* orthorhombic perovskite SrHfO3 in Pnma, No. 62: DFT-r2SCAN hole Fröhlich coupling constant 8.4, dimensionless Fröhlich coupling strength for conduction electrons 2.6
* HfZr3O8 in P1, No. 1: DFT-r2SCAN hole Fröhlich coupling constant 3.3, dimensionless Fröhlich coupling strength for conduction electrons 3.5